First-principles data

W3MoSe8 in Pmm2, +1.5% biaxial strain in the (010) plane, other dimensions held by PBE+D3(BJ) (remark: doubtful) => electron effective mass 0.73 m_0
hexagonal SiSe2 in P6222 by DFT-PBEsol => electron effective mass 0.16 m_0
γ-Ge3N4 in Fd-3m, +1% uniaxial strain along [110] by DFT-PBE => electron effective mass 0.18 m_0
orthorhombic Pb4SSeTe2 in Pmm2, biaxial ε_∥ = +1.6%, (010) plane by DFT-PBE => electron effective mass 0.14 m_0
orthorhombic ordered W0.25Mo0.75S2 in Pmm2 by r2SCAN+rVV10 (remark: doubtful) => electron effective mass 0.70 m_0
orthorhombic LiFeHf2O6 in Amm2 by LAK (remark: not the ground state; doubtful) => electron effective mass 4.90 m_0
CsLiTaNbO6 in R3m by DFT-PBE => electron effective mass 1.21 m_0
tetragonal ordered K0.4Na0.6I in I4/mmm by DFT-PBEsol => electron effective mass 0.29 m_0
monoclinic La4Y2O9 in C2/m, at 15 GPa by DFT-r2SCAN => electron effective mass 1.09 m_0
orthorhombic ordered In0.625Sc0.375N in Cmm2 by DFT-PBEsol => electron effective mass 0.20 m_0
monoclinic MgCd2ZnTe4 in Cm by DFT-PBE => electron effective mass 0.09 m_0
trigonal Mo2W2Se5Te3 in P3m1 by DFT (LDA) => electron effective mass 0.75 m_0